Computed values

crystal, space group, functional, DOS within ~0.2 eV of E_F [states/eV per atom], mean magnitude of the group velocity on the Fermi surface [10⁵ m/s]
Nb2MoRu, "Fm-3m, cubic", mBEEF, 0.472, 3.900